LC-ωPBE-D3(BJ)/SMD//B3LYP-D4 with no outer waters gives the ligand exchange [Pb(H$_{2}$O)$_{6}$]²⁺ + C$_{3}$H$_{3}$N$_{2}$⁻ ⇄ [Pb(C$_{3}$H$_{4}$N$_{2}$)(OH)(H$_{2}$O)$_{2}$]⁺ + 3 H$_{2}$O in aqueous medium (ligand, in any protonation state: imidazole) (remark: the same calculation in ωB97M-V/SMD missed its lab check; the method's mean absolute error on like measurements is 8.8 log units) a log K for binding at 25 °C of 17.2.
LC-ωPBE-D3(BJ)/SMD//B3LYP-D4 with no outer waters gives the aqueous equilibrium [Ni(H2O)6]²⁺ + C6H4N3⁻ ⇌ [Ni(C6H4N3)(H2O)5]⁺ + H2O (ligand, in any protonation state: benzotriazole) (remark: the same calculation in ωB97M-V/SMD missed its lab check; the method's mean absolute error on like measurements is 8.8 log units) a log K for binding at 25 °C of 9.5.
r2SCAN-D4/SMD//B3LYP-D4 with 12 explicit outer waters predicts that the reaction [Ag(H$_{2}$O)$_{4}$]⁺ + C$_{2}$H$_{2}$N$_{3}$⁻ ⇌ [Ag(C$_{2}$H$_{2}$N$_{3}$)(H$_{2}$O)] + 3 H$_{2}$O in aqueous solution (ligand, in any protonation state: 1,2,4-triazole) (remark: the same calculation in ωB97M-V/SMD missed its lab check; the method's mean absolute error on like measurements is 1.9 log units) has a log K for binding at 25 °C of 6.2.
PBE0-D3(BJ)/SMD//B3LYP-D4 with 12 explicit outer waters gives the solution equilibrium [Bi(H$_{2}$O)$_{8}$]^3+ + C$_{2}$H$_{4}$NO$_{2}$^- <=> [Bi(C$_{2}$H$_{5}$NO$_{2}$)(OH)(H$_{2}$O)$_{3}$]^2+ + 4 H$_{2}$O with water as the solvent (ligand, in any protonation state: glycinate) (remark: the same calculation in ωB97M-V/SMD missed its lab check; the method's mean absolute error on like measurements is 2.2 log units) a log K for binding at 25 °C of 11.3.
PBE0-D3(BJ)/SMD//B3LYP-D4 with 12 explicit outer waters predicts that the displacement of 3 H$_{2}$O from [Co(H$_{2}$O)$_{6}$]²⁺(aq) by C$_{4}$H$_{5}$NO$_{4}$²⁻(aq) to form [Co(C$_{4}$H$_{5}$NO$_{4}$)(H$_{2}$O)$_{3}$](aq) (ligand, in any protonation state: iminodiacetate) (remark: the same calculation in ωB97M-V/SMD missed its lab check; the method's mean absolute error on like measurements is 2.2 log units; a structure keeps a stray imaginary mode) has a log K for binding at 25 °C of 15.2.
r2SCAN-D4/SMD//B3LYP-D4 with 12 explicit outer waters gives the displacement of 2 H$_{2}$O from [Zn(H$_{2}$O)$_{6}$]²⁺(aq) by C$_{2}$H$_{6}$O$_{7}$P$_{2}$²⁻(aq) to form [Zn(C$_{2}$H$_{6}$O$_{7}$P$_{2}$)(H$_{2}$O)$_{4}$](aq) (ligand, in any protonation state: 1-hydroxyethane-1,1-diphosphonate) (remark: the same calculation in ωB97M-V/SMD missed its lab check; the method's mean absolute error on like measurements is 1.9 log units) a log K for binding at 25 °C of 4.0.
ωB97M-V/SMD//B3LYP-D4 with 12 explicit outer waters plus a DLPNO-CCSD(T) correction found without them predicts that [Pb(NH$_{3}$)$_{3}$(H$_{2}$O)$_{2}$]²⁺(aq) + NH$_{3}$(aq) ⇌ [Pb(NH$_{3}$)$_{4}$(H$_{2}$O)]²⁺(aq) + H$_{2}$O (remark: the same calculation in ωB97M-V/SMD missed its lab check; the method's mean absolute error on like measurements is 2.3 log units) has a log K for binding at 25 °C of 1.1.
ωB97M-V/C-PCM//B3LYP-D4 with no outer waters predicts that the ligand exchange [Sn(H$_{2}$O)$_{5}$]²⁺ + NO$_{3}$⁻ ⇄ [Sn(NO$_{3}$)(H$_{2}$O)$_{3}$]⁺ + 2 H$_{2}$O in aqueous medium (ligand, in any protonation state: nitrate) (remark: the same calculation in ωB97M-V/SMD missed its lab check) has a log K for binding at 25 °C of 5.9.